First-principles data

a free-standing (001) film of 6 cation layers cut from polar orthorhombic (Pca21) Hf0.5Zr0.5O2, polar axis c, Hf and Zr in alternate planes, 1×2 cell, with 2 × (OH⁻ added on the positive face and H⁺ added on the negative face), doped with 1 La for Hf and 1 F for O per 53 Å² cell, dopants in the outermost cation layer at the polarization's positive face; r2SCAN+rVV10 (remark: not checked against measurements); shortest distance from La to F 2.65 Å; mean change in the bond vectors far from the dopants 0.01 Å